Crystal & Space group & Case & Functional & Remark & Result \\
\hline
IrAgCuBr6 & R3 & +2.4% (0001) biaxial strain & optPBE-vdW & - & density of states within about 0.2 eV of the Fermi energy 0.918 states/eV per atom \\
CoNiGeSi & Pm & - & DFT (LDA) & - & density of states within about 0.2 eV of the Fermi energy 0.352 states/eV per atom \\
PtCdBa & P4/nmm & - & SOGGA & doubtful & density of states within about 0.2 eV of the Fermi energy 0.309 states/eV per atom \\
ScVFe2C & P4/mmm & - & OFR2 & - & density of states within about 0.2 eV of the Fermi energy 1.206 states/eV per atom \\
PtSnNbS6 & R3 & - & DFT-r2SCAN & - & density of states within about 0.2 eV of the Fermi energy 0.414 states/eV per atom \\
VRh & P4/mmm & -1% uniaxial strain along [100] & TASK & - & density of states within about 0.2 eV of the Fermi energy 0.991 states/eV per atom; mean magnitude of the group velocity on the Fermi surface 4.813 10⁵ m/s \\
InTa2 & I4/mmm & - & AM05 & - & density of states within about 0.2 eV of the Fermi energy 0.708 states/eV per atom; mean magnitude of the group velocity on the Fermi surface 3.973 10⁵ m/s \\
Sn3S & Pmm2 & +3% (001) biaxial strain, out-of-plane dimension fixed & DFT-r2SCAN & doubtful: the k-mesh, or the interpolation on it, may be too coarse & density of states within about 0.2 eV of the Fermi energy 0.347 states/eV per atom; mean magnitude of the group velocity on the Fermi surface 8.493 10⁵ m/s \\
V6WFe & Amm2 & - & DFT-PBEsol & - & density of states within about 0.2 eV of the Fermi energy 1.073 states/eV per atom \\
CuMo2Al3 & P4/mmm & - & DFT (LDA) & - & density of states within about 0.2 eV of the Fermi energy 0.534 states/eV per atom \\
PbSnCd2Se4 & R3m & on the lattice of PbSnZn2Se4 & DFT (LDA) & - & density of states within about 0.2 eV of the Fermi energy 0.052 states/eV per atom \\
MoHfTi2C4 & C2/m & +1.5% (001) biaxial strain & DFT-r2SCAN & - & density of states within about 0.2 eV of the Fermi energy 0.324 states/eV per atom; elastic strain energy 8.974 meV/atom; mean in-plane normal stress in the tension-positive convention 8.709 GPa \\